Al4Si3P8 (P3m1, trigonal) / r²SCAN / magnetization M: 0.00 μB/atom
InZn12Cs7Se16 (P1, triclinic) / r2SCAN+rVV10 / magnetization M: 0.00 μB/atom
Mo3IrBiO12 (P21/c, monoclinic) / r²SCAN / magnetization M: 0.00 μB/atom
Ti5BSb3 (P63/mcm, hexagonal) / r²SCAN / magnetization M: 0.00 μB/atom
CdHgCuTe3 (C2/m, monoclinic) / r2SCAN+rVV10 / magnetization M: 0.00 μB/atom
NiV (I41/amd, tetragonal) / r²SCAN / magnetization M: 0.78 μB/atom
Au2Hf3Zr4N6 (R-3m) / r²SCAN / magnetization M: 0.00 μB/atom
NdAsO4 (P21/c) / r²SCAN (remark: 4f moments left out) / magnetization M: 0.00 μB/atom
Mg5Al2Te8 (I-4m2) / r2SCAN+rVV10 / magnetization M: 0.00 μB/atom
LiCsO (P21/c, monoclinic) / optB86b-vdW / magnetization M: 0.00 μB/atom
Al2CuO4 (Imma, orthorhombic) / r2SCAN+U / magnetization M: 0.00 μB/atom
Al4Ni14Co26PrLiB12 (R3m, rhombohedral) / r²SCAN (remark: 4f moments left out) / magnetization M: 0.68 μB/atom
SrCs2O2 (R-3m, rhombohedral) / r²SCAN / magnetization M: 0.00 μB/atom
valentinite (Sb2O3) / r2SCANh / magnetization M: 0.00 μB/atom
CO2 (Cmce, orthorhombic) / r2SCAN+rVV10 / magnetization M: 0.00 μB/atom
BAsSe3 (P21/c) / r2SCAN+rVV10 / magnetization M: 0.00 μB/atom
BiSeI (P321, trigonal) / rev-vdW-DF2 / magnetization M: 0.00 μB/atom
AlTi4C3 (P63/mmc, hexagonal) / r²SCAN / magnetization M: 0.00 μB/atom
PdTi4Te8 (P-3m1) / r²SCAN (remark: the magnetic order is undecided) / magnetization M: 0.00 μB/atom
CsHf20HTe8 (Pmm2) / r2SCAN+rVV10 / magnetization M: 0.00 μB/atom
Hf3Zr3Os4Hg3 (R3m) / r²SCAN / magnetization M: 0.00 μB/atom
Ta7Sb2Se (Pmm2) / r²SCAN / magnetization M: 0.00 μB/atom
Pt4Li (P63/mmc, hexagonal) / r²SCAN / magnetization M: 0.00 μB/atom
Ti13Zn6O32 (R3, rhombohedral) / r2SCANh / magnetization M: 0.00 μB/atom